NiPd (11-20) (No. 166), 5.4 Å thick; DFT-PBE; nearest-neighbor distance averaged over all atoms: 2.500 Å; z_max − z_min of the slab's atomic positions: 4.158 Å; shortest nearest-neighbor distance: 2.452 Å
MoNbN2 (11-20) (No. 194), 5.8 Å thick; DFT-PBE; work function: 3.73 eV
Ta2VB6 (R-3m); DFT-r2SCAN; arithmetic mean of the Voigt and Reuss shear moduli: 224.1 GPa; Hill-averaged Young's modulus: 540.2 GPa; ω_max(Γ) of the simulation cell: 875.3 1/cm; formation energy referenced to the P6/mmm phases of VB2 and TaB2: 11.31 meV per atom; VRH Poisson's ratio: 0.205; longitudinal acoustic velocity (polycrystalline average): 7.742 km/s
AuZn (R-3m); DFT-PBE; density of states within about 0.4 eV of the Fermi energy: 0.293 states/eV per atom
VTa3O10 (No. 6), nitrogen replacing oxygen (site 2 of 10), dopant: N, 10%; DFT-r2SCAN; a: 3.869 Å; b: 3.824 Å; length of lattice vector c: 12.81 Å; mean dopant-site bond length (CN = 3): 2.056 Å; ΔV_atom/V_atom: 0.948 %
ordered W0.5Mo0.5N (No. 156); SevenNet-l3i5 (machine-learned potential); arithmetic mean of the Voigt and Reuss shear moduli: 117.3 GPa; Hill-averaged Young's modulus: 319.5 GPa; c11: 529.8 GPa; c12: 298.6 GPa; c13: 273.7 GPa; c33: 742.2 GPa
3C-SiC (F-43m); DFT (LDA) (remark: doubtful: it includes the strain energy of another functional's geometry); E_form: -0.26 eV/atom; vs expt.: formation enthalpy = -65.3 kJ/mol (β, cubic, 298 K)
face-centered cubic Al (110), 8.5 Å thick; SevenNet-0 (machine-learned potential); surface energy per unit area: 0.71 J/m2; vs expt.: Al (Fm-3m): mean surface energy = 0.98 J/m² (solid-vapor surface)
InScYN3 (11-20) (No. 156), 10.1 Å thick; DFT-PBE; electron affinity χ: 2.67 eV
YAlO3 (R-3c), (11-20) surface, 8.0 Å film; DFT-PBE; nearest-neighbor distance averaged over all atoms: 1.945 Å; z_max − z_min of the slab's atomic positions: 7.207 Å; shortest nearest-neighbor distance: 1.836 Å
Hf5CN4 (001) (No. 87), 4.6 Å thick; DFT-PBE; surface energy per unit area: 1.63 J/m2
α-Ga2O3, neutral oxygen vacancy, 40-atom simulation cell; PBE0@PBE (remark: doubtful: the cell, or its vacuum, may be too small for this result); computed maximum bandgap in the neighbourhood of the Fermi energy: 3.960 eV; computed occupied-unoccupied gap: 3.960 eV; vs expt.: undoped Ga2O3 (α, corundum, R-3c): band gap = 5.1 eV
Mo (111) (No. 229), 5.4 Å thick; BLYP; surface energy per unit area: 2.46 J/m2; vs expt.: Mo (Im-3m): mean surface energy = 1.96 J/m² (solid at melting point)
MgSc2Ga2 (P4/mbm), neutral Mg-on-Sc antisite, 30-atom cell, from the pure elements; DFT-PBEsol; formation energy E_f: 1.03 eV
half-Heusler RuTaSb, neutral tantalum antisite on the antimony site, 24-atom supercell, elemental reference states; DFT-PBE (remark: doubtful: it includes the strain energy of another functional's geometry); formation energy E_f: 2.01 eV
ordered LiTa0.5Nb0.5O3 (No. 146), titanium replacing tantalum, 1-in-4 replacement; r2SCAN+rVV10; largest on-site spin moment: 0.161 μ_B